When the divacancy (V_C–V_C) in C (Fd-3m, No. 227) (charge -1, spin 1/2, about Cs symmetry, nucleus: C with 3 C at 1.49 to 1.51 Å, 3.04 Å from the atom with the most spin, mean of 2 alike) is calculated with DD-PBE0 on HSE06 geometries (remark: may be spin-contaminated), the isotropic ¹³C hyperfine coupling a is -190 MHz, the axial ¹³C hyperfine coupling b (A∥ = a + 2b) is -51.0 MHz and the net spin on the atom (in its Voronoi cell) is -0.486 electrons.
When an O atom (bonded to 1 In and 2 Zn at 1.88 to 2.04 Å) in amorphous In-Zn mixed oxide with a molar In-to-Zn ratio of 1:1 (undefected host, quenched structure no. 5) is calculated with LAK on r²SCAN geometries (remark: such values missed their lab check; a learned potential made the glass), the quadrupole coupling C_Q of ¹⁷O is 3.29 MHz.
We ran DLPNO-CCSD(T)/CBS//B3LYP-D4 plus ωB97M-V/SMD solvation on the aqueous reaction with reactants Si(CH3)2(OSiH3)(CH2CH2CF3) and HF and products SiF(CH3)2(CH2CH2CF3) and SiH3(OH) (1 mol dm⁻³ in pure water, undissociated forms, no explicit solvent) (remark: checked against only a few measurements; the continuum hydrates HF too weakly) and found that its Gibbs energy of reaction at 25 °C is -30.6 kJ/mol.
We ran DFT (PBEsol) on the band of the skeletal bend at B bonded to two F and Ru (mixed with the Ru-F stretch of F bonded to B and Ru; the higher in wavenumber of 2 such; one mode per cell) at the reacting site before the step F* + BF2* → BF3 (earlier: BF3 dissociates at its bond to F) on clean Ru(0001) (simulation cell of 1.0 nm²) (remark: such values missed their lab check in r2SCAN+rVV10) and found that its harmonic wavenumber is 550 cm-1.
We ran PW6B95-D3(BJ)//ωB97X-D3(BJ) on the gas-phase oxidative addition MoHCp(CO)2 + CH3CH2I → MoH(C2H5)CpI(CO)2 (remark: the same calculation in ωB97M-V missed its lab check on transition metals' reaction enthalpies) and found that its reaction enthalpy at 298 K is -132.7 kJ/mol.
When a platinum-for-zirconium substitution (Pt_Zr) in monoclinic ZrO2 (P21/c, No. 14) (N↑ − N↓ equivalent to 1 μB at q = -3 and 0 μB at q = -4, higher-lying local minimum at q = -4) is calculated with DFT (r2SCAN) (remark: one charge is never the lowest (negative U); it has rearranged away from the named sites; this method missed its lab check), the transition level above valence band (-3/-4) is 3.78 eV and the transition level below conduction band (-3/-4) is 0.37 eV.
We ran ωB97M-V/SMD//B3LYP-D4 with no outer waters on the aqueous species CrI(H2O)5²⁺ (octahedrally coordinated, quartet spin state) and found that its intrinsic atomic orbital charge on Cr is 1.47 e, its intrinsic atomic orbital charge on the I ligand is -0.50 e, its mean intrinsic atomic orbital charge per water ligand is 0.21 e, its intrinsic atomic orbital charge on the most positive H is 0.455 e and its spin population on Cr is 3.02.
When Ca and Ti co-doped wurtzite Al0.67Sc0.33N (4.17% and 4.17% of cation sites, respectively) (zero stress, single Al28Sc16Ti2Ca2N48 SQS, homogeneous polarization switching via the nonpolar h-BN-like phase) is calculated with DFT (r2SCAN) (remark: the same calculation in r2SCAN+rVV10 missed its lab check; probably an upper bound; real films switch at far lower fields), the intrinsic coercive field from the path's steepest slope (forward) is 11.7 MV/cm and the intrinsic coercive field from the path's steepest slope (backward) is 10.9 MV/cm.
We ran r²SCAN+rVV10 on r²SCAN geometries on an extra Ir atom in amorphous MgAl2O4 (charge -1, Fermi level at mid-gap, mean over cells' lowest sites) (remark: not checked against measurements; a learned potential made the glass) and found that its solution energy (against bulk Ir) is 5.00 eV and its solution energy (against a free Ir atom) is -2.57 eV.
We ran ωB97M-V//r²SCAN+rVV10 on the reaction As4(g) → As4* (adsorption of a growth species) on clean AlSb(110) (1.61 nm² cell) (remark: not checked against measurements) and found that its adsorption energy (negative if bound) is -0.79 eV.
We ran RPBE on a single Mn adatom at an A step (with a square microfacet) of Cu(111) (remark: the same calculation in r2SCAN+rVV10 missed its lab check on barriers) and found that its hopping barrier on the upper terrace is 0.030 eV, its hopping barrier along the step's foot is 0.240 eV, its barrier for descending the step by a hop, from its upper edge is 0.478 eV, its Ehrlich-Schwoebel barrier by a hop (descent saddle less terrace saddle) is 0.459 eV, its barrier for descending the step by exchange, from its upper edge is 0.309 eV and its Ehrlich-Schwoebel barrier by exchange (descent saddle less terrace saddle) is 0.290 eV.
When the second intermediate in the aqueous cleavage of the Si-O bond of Si(OH)3-OAl(OH)3⁻ (a cluster model of a silicate of Al) by OH⁻ (3 further explicit waters, etchant at 1 mol/L, associative path; at this point: adduct) is calculated with ωB97M-V/SMD//B3LYP-D4 (remark: continuum solvation is poor at so high a charge), the Si-O Wiberg bond order (bond to the leaving group) is 0.44.
We ran DFT (r2SCAN) on an O atom (bonded to 4 In; 3.02 Å from the defect) at an O vacancy holding one H (charge +1; as H on metal; the missing O was bonded to 4 In; nearest metals In at 2.2 Å, In at 2.4 Å, In at 2.6 Å, In at 2.7 Å and Ga at 2.9 Å) in amorphous In-Ga mixed oxide with a molar In-to-Ga ratio of 3:1 (remark: not checked against measurements; a learned potential made the glass; without the cell's charged background, about 0.2 eV higher per unit of positive charge; with the core hole its sign may differ) and found that its initial-state O 1s binding-energy shift (relative to its element's mean in the defect-free film) is 0.14 eV and its initial-state O 1s binding-energy shift (relative to the same atom without the defect) is 0.00 eV.
We ran r²SCAN with a full core hole on an O atom (neighbours Ga at 1.83 Å (which has 4 O), Zn at 1.88 Å (3 O), Zn at 1.90 Å (3 O); 3.28 Å from the defect) at an O vacancy (charge 0; the missing O was bonded to 1 In and 2 Zn; nearest metals In at 1.7 Å, Zn at 1.7 Å, Zn at 2.9 Å, Ga at 3.1 Å and Ga at 3.3 Å) in low-density amorphous structure of InGaZnO4 at 5.24 grams per cubic centimetre (spectrum broadened by 1 eV, photon energies calibrated using the experimental ZnO peak) (remark: not checked against measurements; a learned potential made the glass) and found that its peak cross-section of the O K-edge absorption (1st of 3 peaks) is 1.30 Mb, its peak cross-section of the O K-edge absorption (2nd of 3 peaks) is 0.95 Mb and its peak cross-section of the O K-edge absorption (3rd of 3 peaks) is 0.59 Mb.
We ran DFT (r2SCAN) on substitutional Sr_Al in the a-Al2O3-based stack between Mo(110) electrodes, O excess 6.2 nm⁻² (interface 1, 2.4 Å from the electrode's outermost plane, site with 5 O neighbours, 8.9×10¹³ per cm²) (remark: one site in one model; not checked against measurements) and found that its formation energy at the electrode's Fermi level (against fcc Sr and fcc Al) is 1.64 eV.
When a gain peak (mostly the O-H stretch of hydrogen-bonded OH bonded to Si) in the infrared difference spectrum (after less before, reacting groups only, field normal to the surface, 20 cm-1 line width) of the step Hf-O-H* + SiMe3(NMe2) → Hf-O-SiMe3* + HNMe2 (earlier: HfCl4 binds at O-H and loses Cl as HCl, then H2O replaces the grafted group's Cl with OH, releasing HCl (three times)) on α-cristobalite SiO2(101) surface with 4.9 single silanol groups per nm² (simulation cell of 1.6 nm²) is calculated with r²SCAN+rVV10 (remark: not checked against measurements; the product may have lower forms), the infrared intensity gained (per cell, as that of one line of the same height) is 150 km/mol.
When HF attack on a Ti(OH)F2-OTi(OH)3 cluster representing TiO2 with Ti–O bond rupture in aqueous medium (pathway with the entering group first bound to the metal, at 1 M etchant with 3 more explicit waters) is calculated with ωB97M-V/SMD//B3LYP-D4 (remark: this method missed its lab check; no saddle was found, so a constrained structure stands in for it; includes the metal's uptake of water; the metal may hold too few waters; forms with a further bridge, which can be much lower, were left out), the electronic energy of the second transition state relative to the separated reactants (Ti-O breaks) is -82.7 kJ/mol.
We ran DFT (r2SCAN) on a fluorine interstitial (F_i) in CoSi2 (Fm-3m, No. 225) (forcing a single Co atom off its regular site) and found that its relaxation volume (192-site supercell) is 11.6 Å³, its distance from the defect atom to the nearest Si atom is 1.87 Å and its Bader charge of the F defect atom is -0.99 e.
When the etch step HCl(g) → Cl (on 2 La) + H (on 1 OH) (HCl splitting its H-Cl bond, starting over La and O) on hydroxylated hexagonal La2O3(0001), with 10.0 OH per nm² (in-plane cell area of 1.20 nm²) is calculated with r²SCAN+rVV10 (remark: the surface has many forms, and lower ones may exist; the surface is metastable, as it has a lower form), the theoretical gap of the thin slab with its surface states (before the step) is 3.76 eV and the theoretical gap of the thin slab with its surface states (with the products adsorbed) is 4.21 eV.
When surface Co(CO)3(NO) splitting into Co(CO)3 and NO, all adsorbed, on Al/Co-terminated CoAl(110) precovered with 2.2 CH3CH(CH2)CH3 per nm² (A = 0.91 nm²) is calculated with optB88-vdW//rev-vdW-DF2 (remark: the same calculation in rev-vdW-DF2 missed its lab check on clean surfaces' barriers; the layer rearranges into a higher form than its reference, and a lower one may exist; the barrier may be far too high, as the top wasn't joined to the reactant; no saddle, as the path falls straight to the products), the energy of the proposed path's top relative to the gas-phase reactant is -2.58 eV.
We ran DFT (r2SCAN) on an Zn atom inserted into amorphous W36Si14N50 (relaxed from the largest voids, site-averaged) (remark: a learned potential made the glass) and found that its Bader charge of Zn (at the easiest hop's saddle) is 0.97 e, its Bader volume of Zn (at the easiest hop's saddle) is 11.8 Å³, its magnetic moment of Zn (at the easiest hop's saddle) is 0 μB and its distance from Zn to its nearest atom (at the easiest hop's saddle) is 2.01 Å.
We ran DD-RSH-CAM on Ir on Ca's site in CaF2 (Fm-3m) (remark: this charge state isn't settled) and found that its distance from the Ir atom to its nearest neighbour, F (charge -1) is 2.03 Å, its displacement of the Ir atom from the lattice site (charge -1) is 1.29 Å, its distance from the Ir atom to its nearest neighbour, F (charge -2) is 2.05 Å, its displacement of the Ir atom from the lattice site (charge -2) is 1.28 Å, its distance from the Ir atom to its nearest neighbour, F (charge -3) is 2.05 Å and its displacement of the Ir atom from the lattice site (charge -3) is 1.29 Å.
We ran optB88-vdW//rev-vdW-DF2 on the decomposition of chemisorbed or physisorbed Hf(NH3)F2 to surface-bound Hf(NH2)F2 and H on Hf/N-terminated HfN(100) (remark: this method puts whole depositions too far uphill) and found that its reaction energy (each species adsorbed separately) is -1.11 eV.
When wurtzite GaN with Be on 16.7% of the cation sites and Ti on 16.7% of the cation sites (stress-free, one quasi-random Ga32Be8Ti8N48 cell, lowest unconstrained path found for polarization reversal in 48 formula units) is calculated with HSE06 on r²SCAN+rVV10 geometries (remark: not checked against measurements), the switching barrier is 85.0 meV per formula unit.